| compound | space group | case | method | remark | result |
|---|---|---|---|---|---|
| LiNbO2 | P63/mmc | +1% biaxial strain in the (0001) plane | r²SCAN | - | directionally averaged hole effective mass (harmonic mean) 0.629 m₀; strain energy Es 3.044 meV/atom; half-trace of the in-plane stress tensor (compression negative) 5.492 GPa |
| Y2Sc2InN5 | R3m | - | PW91 | - | directionally averaged hole effective mass (harmonic mean) 0.431 m₀ |
| LaYIn2O6 | P3m1 | at 9 GPa | DFT-LDA | - | directionally averaged hole effective mass (harmonic mean) 4.022 m₀ |
| cubic K2SeBr6 | Fm-3m | - | revPBE | doubtful | directionally averaged hole effective mass (harmonic mean) 1.473 m₀ |
| GeSi3 | Cm | -1.5% uniaxial strain along [100] | DFT-LDA | - | directionally averaged hole effective mass (harmonic mean) 0.204 m₀ |
| ZrSnS3Se | P3m1 | +1.5% uniaxial strain along [1-100], other dimensions held | PBE+D3(BJ) | - | directionally averaged hole effective mass (harmonic mean) 0.311 m₀; strain energy Es 1.876 meV/atom; applied uniaxial stress (σ > 0 for tension) 1.820 GPa |
| KLiTe | P4/nmm | - | WC | doubtful | directionally averaged hole effective mass (harmonic mean) 0.614 m₀ |
| BaSrMg4Bi4 | P-3m1 | -1.2% uniaxial strain along [1-100] | GGA-PBE | - | directionally averaged hole effective mass (harmonic mean) 0.084 m₀; strain energy Es 0.795 meV/atom; applied uniaxial stress (σ > 0 for tension) -0.615 GPa |
| La3YO6 | P3m1 | -2% uniaxial strain along [1-100] | GGA-PBE | doubtful | directionally averaged hole effective mass (harmonic mean) 2.131 m₀ |
| Cs4RhCuC4 | P-3m1 | +3% biaxial strain in the (11-20) plane | vdW-DF | doubtful | directionally averaged hole effective mass (harmonic mean) 5.334 m₀ |
| MgHgZn4S6 | R3m | - | GGA-PBEsol | - | directionally averaged hole effective mass (harmonic mean) 0.503 m₀ |
| matlockite-type BaFBr | P4/nmm | - | r²SCAN | - | directionally averaged hole effective mass (harmonic mean) 1.328 m₀ |
| Al4P2AsSb | Cm | +1.5% uniaxial strain along [010] | GGA-PBE | - | directionally averaged hole effective mass (harmonic mean) 0.257 m₀; strain energy Es 1.653 meV/atom; applied uniaxial stress (σ > 0 for tension) 1.507 GPa |
| Cs2Pb2Cl3Br3 | Pmm2 | - | MS2 | - | directionally averaged hole effective mass (harmonic mean) 0.187 m₀ |
| Cd2ZnSeTe2 | P3m1 | +1.5% biaxial strain in the (0001) plane | GGA-PBEsol | - | directionally averaged hole effective mass (harmonic mean) 0.152 m₀; strain energy Es 3.128 meV/atom; half-trace of the in-plane stress tensor (compression negative) 1.210 GPa |
| NbSbO5 | Cc | - | optB88-vdW | - | directionally averaged hole effective mass (harmonic mean) 3.479 m₀ |
| Mg2GeSiO6 | Cc | +3% shear strain between [100] and [010] | PBE+D3(BJ) | - | directionally averaged hole effective mass (harmonic mean) 3.836 m₀ |
| Na2ZnSiO4 | C2221 | - | r²SCAN | doubtful | directionally averaged hole effective mass (harmonic mean) 3.089 m₀ |
| LiBiTeO6 | Imma | +1.5% biaxial strain in the (001) plane | GGA-PBEsol | doubtful: the gap is so narrow that the bands may be inverted | directionally averaged hole effective mass (harmonic mean) 2.454 m₀ |
| In2GaAlO6 | R3 | +0.75% uniaxial strain along [0001] | GGA-PBE | - | directionally averaged hole effective mass (harmonic mean) 1.820 m₀; strain energy Es 0.396 meV/atom; applied uniaxial stress (σ > 0 for tension) 1.717 GPa |
| CaCH2O3Cl | C2/m | -2% biaxial strain in the (001) plane | GGA-PBEsol | doubtful | directionally averaged hole effective mass (harmonic mean) 2.352 m₀ |
| Mg3CdO4 | Pm-3m | on the lattice of Mg3NiO4 | r²SCAN | doubtful | directionally averaged hole effective mass (harmonic mean) 0.561 m₀ |
| CsSnClIBr | P4/mmm | -1.2% uniaxial strain along [100] | r²SCAN | - | directionally averaged hole effective mass (harmonic mean) 0.042 m₀; applied uniaxial stress (σ > 0 for tension) -0.577 GPa |
| In4AlP5 | Cm | -0.75% uniaxial strain along [010] | PBEsol+D3(BJ) | - | directionally averaged hole effective mass (harmonic mean) 0.190 m₀ |